Simulation summary

Y4MoAl3 [I4/mmm, tetragonal] by HISS -> electronic density of states near the Fermi level (within about 0.2 eV) 0.303 states/eV per atom
NaMgP [R-3m] by r2SCAN meta-GGA -> theoretical density 2.029 g cm⁻³, mean nearest-neighbour distance 2.682 angstrom, a-axis lattice constant 4.400 angstrom, length of lattice vector c 22.92 angstrom, mean P-site bond distance (CN = 8) 2.760 angstrom
CrRh4 [I4/m], +1% uniaxial strain along [100] by DFT (PBEsol) -> total magnetic moment per atom 0.26 μB per atom
InCl2Br [Cm] by PET-OMat-S+D3(BJ) (machine-learned potential) -> highest zone-center phonon frequency of the computed cell 260.8 cm-1